Computed values

Q: What does r²SCAN give for CuNb(PO4)2 in P2_1/m?
A: The EFG V_zz (Cu) is -5.50 ×10²¹ V/m², the asymmetry parameter of the electric field gradient at Cu is 0.14, the modulus of the copper nuclear quadrupole coupling e²Qq/h is 29.2 MHz, the frequency of the uppermost Cu NQR line is 14.7 MHz, the EFG V_zz (Nb) is 12.6 ×10²¹ V/m² and the asymmetry parameter of the electric field gradient at Nb is 0.33.

Task: estimate the r²SCAN result for Sc6AgAl2 in P4_2/mnm.
Answer: EFG V_zz (Ag) -1.06 ×10²¹ V/m², asymmetry parameter of the electric field gradient at Ag 0.80, EFG V_zz (Al) -0.68 ×10²¹ V/m², asymmetry parameter of the electric field gradient at Al 0.59, modulus of the aluminum nuclear quadrupole coupling e²Qq/h 2.40 MHz and frequency of the uppermost Al NQR line 0.679 MHz

Q: What does r²SCAN give for ZrCu4 in I4/m?
A: The EFG V_zz (Zr) is -6.66 ×10²¹ V/m², the asymmetry parameter of the electric field gradient at Zr is 0.00, the modulus of the zirconium nuclear quadrupole coupling e²Qq/h is 28.4 MHz, the frequency of the uppermost Zr NQR line is 8.51 MHz, the EFG V_zz (Cu) is -2.07 ×10²¹ V/m² and the asymmetry parameter of the electric field gradient at Cu is 0.47.

Q: What does r²SCAN+rVV10 give for CaLaAgTeSe2 in Cmcm?
A: The EFG V_zz (La) is 5.63 ×10²¹ V/m², the asymmetry parameter of the electric field gradient at La is 0.21, the modulus of the lanthanum nuclear quadrupole coupling e²Qq/h is 28.0 MHz, the frequency of the uppermost La NQR line is 5.98 MHz, the EFG V_zz (Te) is -14.1 ×10²¹ V/m² and the asymmetry parameter of the electric field gradient at Te is 0.34.

Task: estimate the r²SCAN result for Mg2GaVN4 in Pmn21.
Answer: EFG V_zz (Mg) -0.98 ×10²¹ V/m², asymmetry parameter of the electric field gradient at Mg 0.35, modulus of the magnesium nuclear quadrupole coupling e²Qq/h 4.74 MHz, frequency of the uppermost Mg NQR line 1.39 MHz, EFG V_zz (Ga) 1.93 ×10²¹ V/m² and asymmetry parameter of the electric field gradient at Ga 0.60

Q: What does r²SCAN give for La2Ni2Ag3 in C2/m?
A: The EFG V_zz (La) is 4.49 ×10²¹ V/m², the asymmetry parameter of the electric field gradient at La is 0.31, the modulus of the lanthanum nuclear quadrupole coupling e²Qq/h is 22.3 MHz, the frequency of the uppermost La NQR line is 4.74 MHz, the EFG V_zz (Ni) is 6.10 ×10²¹ V/m² and the asymmetry parameter of the electric field gradient at Ni is 0.40.

Task: estimate the r²SCAN result for Ba2Pt6SnAs in C2/m.
Answer: EFG V_zz (Ba) 3.74 ×10²¹ V/m², asymmetry parameter of the electric field gradient at Ba 0.84, modulus of the barium nuclear quadrupole coupling e²Qq/h 21.3 MHz, frequency of the uppermost Ba NQR line 11.9 MHz, EFG V_zz (Sn) -14.3 ×10²¹ V/m² and asymmetry parameter of the electric field gradient at Sn 0.22

Task: estimate the r²SCAN result for Mn2TiS4 in Imma.
Answer: EFG V_zz (Ti) 1.14 ×10²¹ V/m², asymmetry parameter of the electric field gradient at Ti 0.22, modulus of the titanium nuclear quadrupole coupling e²Qq/h 6.81 MHz and frequency of the uppermost Ti NQR line 1.45 MHz

Q: What does r²SCAN give for MoCoNi2 in Cmcm?
A: The EFG V_zz (Mo) is -2.79 ×10²¹ V/m², the asymmetry parameter of the electric field gradient at Mo is 0.05, the modulus of the molybdenum nuclear quadrupole coupling e²Qq/h is 1.48 MHz, the frequency of the uppermost Mo NQR line is 0.445 MHz, the EFG V_zz (Co) is 1.79 ×10²¹ V/m² and the asymmetry parameter of the electric field gradient at Co is 0.22.

Task: estimate the r²SCAN result for Ca3Pt3Tl2Pb in Amm2.
Answer: EFG V_zz (Tl) -7.10 ×10²¹ V/m², asymmetry parameter of the electric field gradient at Tl 0.17, EFG V_zz (Pb) -9.96 ×10²¹ V/m² and asymmetry parameter of the electric field gradient at Pb 0.71

Task: estimate the r²SCAN result for Sc4C2SbSe in P-6m2.
Answer: EFG V_zz (Se) 6.44 ×10²¹ V/m² and asymmetry parameter of the electric field gradient at Se 0.00

Q: What does r²SCAN give for Ti3Mn2In in P4/mmm?
A: The EFG V_zz (Mn) is 2.83 ×10²¹ V/m², the asymmetry parameter of the electric field gradient at Mn is 0.00, the modulus of the manganese nuclear quadrupole coupling e²Qq/h is 22.6 MHz, the frequency of the uppermost Mn NQR line is 6.78 MHz, the EFG V_zz (In) is -2.57 ×10²¹ V/m² and the asymmetry parameter of the electric field gradient at In is 0.00.

Q: What does r²SCAN give for Zr4FeCoAs2 in Pm?
A: The EFG V_zz (Fe) is 4.63 ×10²¹ V/m², the asymmetry parameter of the electric field gradient at Fe is 0.41, the EFG V_zz (Co) is -2.54 ×10²¹ V/m², the asymmetry parameter of the electric field gradient at Co is 0.66, the modulus of the cobalt nuclear quadrupole coupling e²Qq/h is 25.8 MHz and the frequency of the uppermost Co NQR line is 5.28 MHz.

Task: estimate the r²SCAN result for Sr3Mg2In4 in C2/m.
Answer: EFG V_zz (Mg) 1.10 ×10²¹ V/m², asymmetry parameter of the electric field gradient at Mg 0.54, modulus of the magnesium nuclear quadrupole coupling e²Qq/h 5.29 MHz and frequency of the uppermost Mg NQR line 1.51 MHz

Q: What does r²SCAN+rVV10 give for FrMnCmSe3 in Cmcm?
A: The EFG V_zz (Fr) is 13.8 ×10²¹ V/m², the asymmetry parameter of the electric field gradient at Fr is 0.35, the EFG V_zz (Mn) is -3.56 ×10²¹ V/m², the asymmetry parameter of the electric field gradient at Mn is 0.28, the modulus of the manganese nuclear quadrupole coupling e²Qq/h is 28.4 MHz and the frequency of the uppermost Mn NQR line is 8.39 MHz.

Task: estimate the r²SCAN result for HfZn2Ga2 in Cmcm.
Answer: EFG V_zz (Hf) 1.66 ×10²¹ V/m², asymmetry parameter of the electric field gradient at Hf 0.04, modulus of the hafnium nuclear quadrupole coupling e²Qq/h 135 MHz and frequency of the uppermost Hf NQR line 29.0 MHz

Q: What does r²SCAN+rVV10 give for ordered ScBr1.5Cl0.5 in C2/m?
A: The EFG V_zz (Cl) is -2.68 ×10²¹ V/m², the asymmetry parameter of the electric field gradient at Cl is 0.65, the modulus of the chlorine nuclear quadrupole coupling e²Qq/h is 5.29 MHz and the frequency of the uppermost Cl NQR line is 2.82 MHz.

Q: What does r²SCAN give for Ba3Ag3In2 in Cmcm?
A: The EFG V_zz (In) is -5.92 ×10²¹ V/m², the asymmetry parameter of the electric field gradient at In is 0.98, the modulus of the indium nuclear quadrupole coupling e²Qq/h is 111 MHz and the frequency of the uppermost In NQR line is 16.9 MHz.

Task: estimate the r²SCAN result for TlAgS in Pnma.
Answer: EFG V_zz (Tl) -4.86 ×10²¹ V/m², asymmetry parameter of the electric field gradient at Tl 0.06, EFG V_zz (Ag) 17.8 ×10²¹ V/m², asymmetry parameter of the electric field gradient at Ag 0.04, EFG V_zz (S) -5.16 ×10²¹ V/m² and asymmetry parameter of the electric field gradient at S 0.30

Q: What does r²SCAN give for Sc2MgPd4Al in P4/mmm?
A: The EFG V_zz (Mg) is 0.07 ×10²¹ V/m², the asymmetry parameter of the electric field gradient at Mg is 0.00, the modulus of the magnesium nuclear quadrupole coupling e²Qq/h is 0.338 MHz, the frequency of the uppermost Mg NQR line is 0.101 MHz, the EFG V_zz (Pd) is 2.21 ×10²¹ V/m² and the asymmetry parameter of the electric field gradient at Pd is 0.74.

Task: estimate the r²SCAN result for GdHfN2 in R-3m.
Answer: EFG V_zz (Gd) -10.1 ×10²¹ V/m², asymmetry parameter of the electric field gradient at Gd 0.03, modulus of the gadolinium nuclear quadrupole coupling e²Qq/h 311 MHz, frequency of the uppermost Gd NQR line 155 MHz, EFG V_zz (Hf) 4.65 ×10²¹ V/m² and asymmetry parameter of the electric field gradient at Hf 0.03

Q: What does r²SCAN give for In5GaF8 in I-4?
A: The EFG V_zz (Ga) is 0.75 ×10²¹ V/m², the asymmetry parameter of the electric field gradient at Ga is 0.00, the modulus of the gallium nuclear quadrupole coupling e²Qq/h is 3.11 MHz and the frequency of the uppermost Ga NQR line is 1.55 MHz.

Q: What does r²SCAN give for YMn6Ga2Sn4 in P6/mmm?
A: The EFG V_zz (Ga) is -7.01 ×10²¹ V/m², the asymmetry parameter of the electric field gradient at Ga is 0.00, the modulus of the gallium nuclear quadrupole coupling e²Qq/h is 29.0 MHz and the frequency of the uppermost Ga NQR line is 14.5 MHz.

Task: estimate the r²SCAN+rVV10 result for C10H10Br2HgN6O2 in P-1.
Answer: EFG V_zz (O) -13.9 ×10²¹ V/m², asymmetry parameter of the electric field gradient at O 0.44, modulus of the oxygen nuclear quadrupole coupling e²Qq/h 8.57 MHz, frequency of the uppermost O NQR line 2.48 MHz, EFG V_zz (Br) 31.5 ×10²¹ V/m² and asymmetry parameter of the electric field gradient at Br 0.48

Q: What does r²SCAN give for CrNi6Ag in P4/mmm?
A: The EFG V_zz (Cr) is 1.18 ×10²¹ V/m², the asymmetry parameter of the electric field gradient at Cr is 0.00, the modulus of the chromium nuclear quadrupole coupling e²Qq/h is 4.27 MHz, the frequency of the uppermost Cr NQR line is 2.14 MHz, the EFG V_zz (Ag) is 0.75 ×10²¹ V/m² and the asymmetry parameter of the electric field gradient at Ag is 0.00.

Q: What does r²SCAN give for Gd2O2Se (gadolinium oxyselenide) in P-3m1?
A: The EFG V_zz (Gd) is -0.75 ×10²¹ V/m², the asymmetry parameter of the electric field gradient at Gd is 0.01, the modulus of the gadolinium nuclear quadrupole coupling e²Qq/h is 23.1 MHz, the frequency of the uppermost Gd NQR line is 11.5 MHz, the EFG V_zz (O) is -1.69 ×10²¹ V/m² and the asymmetry parameter of the electric field gradient at O is 0.01.

Task: estimate the r²SCAN result for YRh2In in P4/mmm.
Answer: EFG V_zz (Y) -0.49 ×10²¹ V/m², asymmetry parameter of the electric field gradient at Y 0.00, EFG V_zz (Rh) -2.75 ×10²¹ V/m², asymmetry parameter of the electric field gradient at Rh 0.00, EFG V_zz (In) -4.80 ×10²¹ V/m² and asymmetry parameter of the electric field gradient at In 0.00

Task: estimate the r²SCAN result for ordered Mg0.5Zn0.5Pt in Cmmm.
Answer: EFG V_zz (Mg) -0.55 ×10²¹ V/m², asymmetry parameter of the electric field gradient at Mg 0.49, modulus of the magnesium nuclear quadrupole coupling e²Qq/h 2.65 MHz, frequency of the uppermost Mg NQR line 0.763 MHz, EFG V_zz (Zn) -2.40 ×10²¹ V/m² and asymmetry parameter of the electric field gradient at Zn 0.43

Task: estimate the r²SCAN result for Sr2La3PaN6 in C2/m.
Answer: EFG V_zz (Sr) 2.93 ×10²¹ V/m², asymmetry parameter of the electric field gradient at Sr 0.22, modulus of the strontium nuclear quadrupole coupling e²Qq/h 21.6 MHz, frequency of the uppermost Sr NQR line 3.59 MHz, EFG V_zz (Pa) -26.1 ×10²¹ V/m² and asymmetry parameter of the electric field gradient at Pa 0.22

Q: What does r²SCAN+U+rVV10 give for TlFeI3 in Pnma?
A: The EFG V_zz (Tl) is -2.10 ×10²¹ V/m², the asymmetry parameter of the electric field gradient at Tl is 0.31, the EFG V_zz (Fe) is 17.1 ×10²¹ V/m² and the asymmetry parameter of the electric field gradient at Fe is 0.05.

Q: What does r²SCAN give for RbNb(AsO4)2 in C2/m?
A: The EFG V_zz (Rb) is -3.60 ×10²¹ V/m², the asymmetry parameter of the electric field gradient at Rb is 0.57, the modulus of the rubidium nuclear quadrupole coupling e²Qq/h is 11.6 MHz, the frequency of the uppermost Rb NQR line is 6.12 MHz, the EFG V_zz (Nb) is 3.44 ×10²¹ V/m² and the asymmetry parameter of the electric field gradient at Nb is 0.91.

Task: estimate the r²SCAN result for Ca2Au6Zn3 in R-3c.
Answer: EFG V_zz (Ca) 1.08 ×10²¹ V/m², asymmetry parameter of the electric field gradient at Ca 0.00, modulus of the calcium nuclear quadrupole coupling e²Qq/h 1.07 MHz, frequency of the uppermost Ca NQR line 0.229 MHz, EFG V_zz (Zn) 4.82 ×10²¹ V/m² and asymmetry parameter of the electric field gradient at Zn 0.82